Computed values

a collision-limit estimate on ωB97M(2)//PBE0-D3(BJ) run on gas-phase reaction Ca(dmp)2 → Ca(dmp) + dmp, dmp: 3-dimethylaminopropyl (remark: not checked against measurements) finished: common logarithm of an upper bound on the high-pressure-limit rate constant in s⁻¹ at 200 °C = -9.8, common logarithm of an upper bound on the high-pressure-limit rate constant in s⁻¹ at 300 °C = -4.4, common logarithm of an upper bound on the high-pressure-limit rate constant in s⁻¹ at 400 °C = -0.6
DD-PBE0 run on interstitial H in amorphous InGaZnO4 of low density (5.53 g/cm³) (remark: a learned potential made the glass; not checked against measurements) finished: standard deviation across defect sites of the +1/-1 thermodynamic transition level (non-hydride configurations excluded at charge -1) = 0.19 eV
PBEsol on rescaled r²SCAN geometries run on Cu in Fm-3m, Cl_Cu-H_i pair, pair at 2.46 Å in a cell of 108 lattice sites, no bridging host atoms, 5 Cu in the first shell of H (remark: not checked against measurements) finished: binding energy Eb (positive values indicate an attractive interaction) = 0.041 eV
HISS run on α-quartz SiO2 in P3221, Pd on Si's site, net spin 2 μB at charge 0 and 1 μB at charge -1, in a metastable form at charge 0 (remark: a lower state was found; such values missed their lab check) finished: vertical PL energy, conduction band electron captured by the defect at q = 0 = 4.80 eV, vertical excitation energy from the defect level to the CBM, initial charge state -1 = 6.96 eV, vertical emission energy for recombination of a valence band hole with the defect in charge state -1 = 2.02 eV, vertical excitation energy from the VBM to the defect level, initial charge state 0 = 4.17 eV
r²SCAN+rVV10 run on TiO2 (rutile), (100) film clamped to the lattice of SnO2, space group Pnn2 (remark: not checked against measurements) finished: strain energy referenced to the fully relaxed, stress-free cell = 235.5 meV per formula unit, average in-plane stress (tensile positive) = 14.4 GPa, film in-plane strain set through the basal cell parameter (positive in tension) = 3.56 %, in-plane strain εc imposed through lattice constant c (tensile > 0) = 8.48 %
r²SCAN-D4//ωB97X-D3(BJ) run on gaseous RhOCl⁻, quartet, anion of: chlorooxorhodium (remark: the doublet is spin-contaminated, so the true gap may differ much) finished: doublet–quartet electronic energy gap (ED − EQ) = 0.16 eV
r²SCAN-D4//ωB97X-D3(BJ) run on gas-phase dissociation CoCl2(NMe3) → CoCl2 + NMe3 (remark: not checked against measurements) finished: BDE at 0 K = 1.32 eV
B2GP-PLYP-D3(BJ)//ωB97X-D3(BJ) run on gaseous GeFBr, name: bromofluorogermylene (remark: not checked against measurements) finished: adiabatic ionization potential = 10.32 eV, VEA = 0.97 eV, adiabatic electron affinity (AEA) = 1.21 eV, VDE (anion) = 1.40 eV
r²SCAN-D4//ωB97X-D3(BJ) run on removal of one chlorine atom from an isolated NiFCl molecule to leave NiF (remark: not checked against measurements; an electronic state is unsure) finished: BDE at 0 K = 4.52 eV
r²SCAN+rVV10 run on Cl adsorbed on clean Al(100), coverage 3.1 nm⁻², reaction HCl(g) → Cl(surface) + 1/2 H2(g), 1.27 nm² supercell (remark: this method missed its lab check; a rebuilt layer, which a real surface needn't reach) finished: mean reaction energy between zero coverage and this coverage = -1.40 eV
DLPNO-CCSD(T)/CBS//B3LYP-D4 plus ωB97M-V/SMD solvation run on the aqueous cleavage of the B-O bond of [B(OH)F2-OSiH3]⁻ (a cluster model of borosilicate glass) by water, 3 further explicit waters, in pure water, dissociative path (remark: this method missed its lab check; rough, as its top isn't a saddle) finished: Gibbs free energy barrier at 25 °C (largest rise from the reactants or any preceding minimum) = 110.0 kJ mol⁻¹, decadic logarithm of the Eyring–Polanyi rate per bond in s⁻¹ at 25 °C in neat water = -6.5
DFT (r2SCAN) run on AlNi in Pm-3m, V_Ni–V_Al complex (remark: this method missed its lab check on diffusion in compounds; its lowest form is 2 × Ni vacancy plus Ni on Al's site) finished: E_f,eff (300 °C, stoichiometric composition) = 1.87 eV
ωB97M-V//ωB97X-D3(BJ) run on gas-phase ion-pair formation e⁻ + Si(tBu)F3 → SiF3⁻ + tBu⁺ + e⁻ (remark: not checked against measurements) finished: thermodynamic energy threshold E_thr at 0 K = 8.06 eV
DD-PBE0 on HSE06 geometries run on bixbyite In2O3, Mg-on-In substitution, charge 0, spin 1/2, on the In site with 6 O at a mean 2.19 Å, about C2 symmetry, nucleus: In with 6 O at 2.12 to 2.23 Å, 2.23 Å from the atom with the most spin, mean of 2 alike (remark: a lower, rearranged state exists) finished: ¹¹⁵In nuclear quadrupole coupling constant = 138 MHz, integrated spin magnetization in the atom's Voronoi volume = -0.004 electrons
RPBE//rev-vdW-DF2 run on MoI2* + H* → MoI* + HI* step on the (110) surface of Mo (remark: this method puts whole depositions too far uphill; a bond is so stretched that an adsorbate may be little more than its pieces) finished: energy change of the surface reaction, each species adsorbed on its own = 2.27 eV
TASK run on an O vacancy with 2 N in place of 2 O beside it near the interface of amorphous SiO2 on amorphous InGaZnO4, 0.8 Å into the amorphous InGaZnO4 from interface 1 (remark: one site in one model; includes a wider rearrangement of the stack; an unsure charge correction; the same calculation in HSE06 missed its lab check) finished: ε(+4/0) − E_VBM, a-InGaZnO4 = 1.02 eV
DD-r²SCAN run on monoclinic HfO2 in P21/c, Au on Hf's site, net spin 1 μB at charge -2 and 0 μB at charge -3 (remark: it has rearranged away from the named sites; the carrier changes its orbital on the way; one vibration describes it poorly; such barriers missed their lab check, and real ones can be far lower) finished: ΔEb for electron capture, q = -2 (classical, from potential energy curves along the configuration coordinate) = 0.47 eV, activation barrier for capture of an electron at charge -2, Marcus model = 0.04 eV
PW6B95-D3(BJ)//ωB97X-D3(BJ) run on gas-phase proton-transfer reaction CuCl + HCOOH → Cu(HCOO) + HCl (remark: the same calculation in ωB97M-V missed its lab check on transition metals' reaction enthalpies) finished: ΔHr(T = 298 K) = 42.0 kJ mol⁻¹
r²SCAN+rVV10 run on bare (0001) face of ruthenium, reaction RuO4 → RuO3* + O* at a full inhibitor layer of pivalic acid (bound by tBuCOOH → C5H9O2* + ½ H2; 3.8 per nm²), less one molecule per cell,, surface cell area 1.57 nm² (remark: not checked against measurements; other bonds change too) finished: reaction energy from the separated reactants to the adsorbed products = -5.71 eV
DD-RSH-CAM run on tungstenite (S2W) in P63/mmc, Au-on-W substitution (remark: a charge may not be stable; a lower state may be missing) finished: lowest stable charge state = -2 e
RPBE on rescaled rev-vdW-DF2 geometries run on Si-terminated PtSi(011) with one Pt atom 1.0 Å below the surface replaced by S, shortest axis b, longest axis c, sulfur relaxes out of the lattice site (remark: the same calculation in rev-vdW-DF2 missed its lab check on pure metals) finished: incorporation energy of S in place of Pt (vs. gaseous H2S less H2 for S, crystalline Pt for the removed atom) = 0.72 eV, impurity segregation energy, E(this site) − E(same site type 4.0 Å deep) = -2.60 eV
DFT (r2SCAN) run on non-crystalline In–Ga–Zn oxide with [In]:[Ga]:[Zn] = 5:1:3, Zn atom (bonded to 4 O; to 5 O without the defect; 2.26 Å from the defect) at an O vacancy holding two H (charge +2; as one H on metal and a hydroxyl; the missing O was bonded to 2 In and 1 Zn; nearest metals In at 2.0 Å, In at 2.1 Å, Zn at 2.3 Å, In at 3.2 Å and Zn at 3.3 Å) (remark: such values missed their lab check; a learned potential made the glass) finished: ⁶⁷Zn quadrupolar coupling constant C_Q = -27.2 MHz, EFG asymmetry parameter η = 0.66
hybrid DFT (HSE06) run on molecule of O2 occupying an interstice in an amorphous oxide of In and Zn in the atomic ratio 5:1, site next to a void, relaxing at q = 0 to triplet O2 with no O–metal bonds, Fermi level at the CBM, referenced to gas-phase O2 (remark: a learned potential made the glass; not checked against measurements, and a related check on crystals missed; without dispersion; one site in one model) finished: formation energy at charge 0 = 1.30 eV, formation energy at charge -2 = 0.37 eV
ωB97M-V//PBE0-D3(BJ) run on gaseous MoCl4(thf)2, thf: tetrahydrofuran finished: spin-state splitting EBS-singlet − E_triplet = 27.5 kJ mol⁻¹
LC-ωPBE-D3(BJ)/SMD//B3LYP-D4 run on H3O⁺-mediated In–As bond hydrolysis in InCl2(H2O)–AsH2 (InAs cluster model) in aqueous solution, hydrolysis in 1 M etchant with 3 extra explicit solvent waters (remark: this method missed its lab check; the vibrations don't confirm a saddle; includes the metal's uptake of water; the metal may hold too few waters) finished: Gibbs free energy of TS2 (In–As bond cleavage) relative to the separated reactants at 25 °C = 31.5 kJ mol⁻¹
DFT (r2SCAN) run on NiSi in Pnma, F bound to the Si vacancy, F adjacent to 3 Ni finished: minimum F-Ni distance = 2.01 Å, off-centre distance of fluorine from the closest ideal silicon site (vacated) = 0.62 Å
optB88-vdW//rev-vdW-DF2 run on CCCH2CH(O)O* + O* → CCCHCH(O)O* + OH* step on the (110) surface of W (remark: not checked against measurements) finished: energy change of the surface reaction, each species adsorbed on its own = 1.51 eV
HSE06 on r²SCAN geometries run on amorphous gallium zinc oxide with an atomic Ga:Zn ratio of 1:1, Zn atom (neighbours O at 1.91, 1.99 and 2.06 Å; nearest metal Zn at 2.87 Å; 1.91 Å from the defect) at an O vacancy (charge +1; the missing O was bonded to 4 Zn; nearest metals Zn at 1.9 Å, Zn at 1.9 Å, Zn at 2.1 Å, Zn at 2.8 Å and Ga at 3.3 Å) (remark: not checked against measurements; a learned potential made the glass; the isotropic part lacks core polarization; this form is never the stable one in HSE06) finished: Fermi contact term a_iso for ⁶⁷Zn = 199 MHz, principal ⁶⁷Zn hyperfine coupling constant of smallest magnitude = 190 MHz, ⁶⁷Zn HFC tensor principal value of intermediate magnitude = 195 MHz, largest-magnitude principal value of the ⁶⁷Zn hyperfine tensor = 212 MHz
DFT (r2SCAN) run on Heusler CuRh2Sn (remark: not checked against measurements) finished: ρ₀λ product (constant mean free path approximation) = 13.5 ×10⁻¹⁶ Ω m²
LAK ΔSCF on r²SCAN geometries run on non-crystalline In–Ga–Zn oxide with [In]:[Ga]:[Zn] = 2:1:1, O atom (neighbours Ga at 1.90 Å (which has 4 O), In at 2.12 Å (5 O), In at 2.29 Å (6 O), In at 2.32 Å (5 O)), defect-free, melt-quenched sample 5 (remark: not checked against measurements; a learned potential made the glass) finished: O 1s BE shift vs. mean O BE of the defect-free film = 0.36 eV
DFT (LDA) run on GaN in the wurtzite structure, unstrained finished: static k value perpendicular to the c-axis at fixed strain = 9.71, c-axis static dielectric constant, strain-clamped = 10.70
ωB97M-V//ωB97X-D3(BJ) run on gas-phase dissociative ionization e⁻ + Al(MeCp)Me → Al(MeCp)⁺ + CH3 + 2 e⁻ (remark: not checked against measurements) finished: thermodynamic energy threshold E_thr at 0 K = 8.51 eV